HSE06 run on amorphous TiO2, Ag on Ti's site (remark: this method failed its lab check; a learned potential made the glass) finished: standard deviation of the (0/-1) charge transition level above the VBM across sites = 0.30 eV, standard deviation of the (-1/-2) charge transition level above the VBM across sites = 0.21 eV, standard deviation of the (-2/-3) charge transition level above the VBM across sites = 0.08 eV, standard deviation of the (0/-2) charge transition level above the VBM across sites = 0.12 eV, standard deviation of the (-1/-3) charge transition level above the VBM across sites = 0.11 eV